Simulation summary

KNaYScSe4 (No. 10) | rev-vdW-DF2 | directional harmonic mean hole mass ⟨1/m_h*⟩⁻¹: 0.397 m₀
InGa2AlSb3As (No. 38) | DFT-r2SCAN (remark: doubtful: the gap is so narrow that the bands may be inverted) | directional harmonic mean hole mass ⟨1/m_h*⟩⁻¹: 0.076 m₀
Sr2Y2AgAuSe2Te4 (Amm2) | r2SCAN+D3(BJ)-ATM | directional harmonic mean hole mass ⟨1/m_h*⟩⁻¹: 0.317 m₀ | enthalpy of mixing ΔH_mix from the Cmcm end members SrYAuSeTe2 and SrYAgSeTe2: -0.503 meV per atom
BaPbWO6 (No. 149) | AM05 (remark: doubtful) | directional harmonic mean hole mass ⟨1/m_h*⟩⁻¹: 4.884 m₀
BaSrCdSb2 (No. 36) | rev-vdW-DF2 | directional harmonic mean hole mass ⟨1/m_h*⟩⁻¹: 0.197 m₀
AlGeP (No. 156) | DFT-r2SCAN | directional harmonic mean hole mass ⟨1/m_h*⟩⁻¹: 0.183 m₀
KNa2Sc3Se6 (No. 8) | DFT-PBEsol | directional harmonic mean hole mass ⟨1/m_h*⟩⁻¹: 0.395 m₀ | G_H: 24.28 GPa | Hill Young's modulus E_H: 61.66 GPa | maximum phonon frequency at Γ (simulation cell): 287.0 cm^-1 | enthalpy of mixing ΔH_mix from the R3m end members KScSe2 and NaScSe2: 10.25 meV per atom | ν_VRH: 0.270
AuGaS2 (I-42d) | rSCAN | directional harmonic mean hole mass ⟨1/m_h*⟩⁻¹: 0.195 m₀